First-principles data

Calculations on NiSi in Fm-3m with DFT (PBEsol) yield a density of states within about 0.2 eV of the Fermi level of 0.569 states/eV per atom, a mean Fermi velocity of 8.109 10⁵ m/s and an energy relative to the P213 structure of 466.4 meV/atom.

Calculations on CdCoO2 in P4/mmm with RPBE (remark: not the ground state) yield a density of states within about 0.2 eV of the Fermi level of 0.907 states/eV per atom, a mean Fermi velocity of 1.171 10⁵ m/s, a spin polarisation near the Fermi level of -97.96 % and a largest spin moment on one atom of 2.549 μB.